Computed values

[DFT (PBEsol)] trigonal Cu2C2N2SeO (P3m1, No. 156): V/N = 17 A^3/atom